Simulation summary

According to r²SCAN + Kubo-Greenwood on PBEsol geometries, a random distribution of Al on the Ru sublattice of Ru2Al3 [I4/mmm] (6.0 per 100 lattice sites, or 15% of the Ru sites, atoms at rest, averaged over directions) (remark: not checked against measurements) has a residual resistivity of 196 μΩ cm and a residual resistivity per defect concentration of 33 μΩ cm per % of sites.

According to PBEsol + Kubo-Greenwood, a random distribution of Si on the Co sublattice of CoSi2 [Fm-3m] (5.8 per 100 lattice sites, or 17% of the Co sites, atoms at rest, averaged over directions) (remark: not checked against measurements) has a residual resistivity of 65.6 μΩ cm and a residual resistivity per defect concentration of 11 μΩ cm per % of sites.

According to PBEsol + Kubo-Greenwood, a random distribution of Al on the Cu sublattice of Cu [Fm-3m] (5.8 per 100 lattice sites, atoms at rest, averaged over directions) (remark: not checked against measurements) has a residual resistivity of 4.8 μΩ cm and a residual resistivity per defect concentration of 0.83 μΩ cm per % of sites.

At the PBEsol + Kubo-Greenwood level, a random distribution of Cl on the Rh sublattice of RhAl [Pm-3m] (6.1 per 100 lattice sites, or 12% of the Rh sites, atoms at rest, averaged over directions) (remark: not checked against measurements; many defects may have changed form on relaxing) shows a residual resistivity of 186 μΩ cm and a residual resistivity per defect concentration of 30 μΩ cm per % of sites.

At the LDA + Kubo-Greenwood on PBEsol geometries level, a random distribution of H on the N sublattice of Ta2N [P-3m1] (3.0 per 100 lattice sites, or 9% of the N sites, atoms at rest, averaged over directions) (remark: not checked against measurements) shows a residual resistivity of 38.7 μΩ cm and a residual resistivity per defect concentration of 13 μΩ cm per % of sites.

According to PBEsol + Kubo-Greenwood, a random distribution of Si on the Ti sublattice of TiSi2 [Fddd] (11.9 per 100 lattice sites, or 36% of the Ti sites, atoms at rest, averaged over directions) (remark: not checked against measurements; the lattice partly rebuilt itself on relaxing; a cell changed shape, which a film might not allow; not fully relaxed) has a residual resistivity of 122 μΩ cm and a residual resistivity per defect concentration of 10 μΩ cm per % of sites.

At the r²SCAN + Kubo-Greenwood on PBEsol geometries level, N atoms dispersed at random in the lattice interstices of NiAl [Pm-3m] (2.8 per 100 lattice sites, atoms at rest, averaged over directions) (remark: not checked against measurements) shows a residual resistivity of 39.9 μΩ cm and a residual resistivity per defect concentration of 14 μΩ cm per % of sites.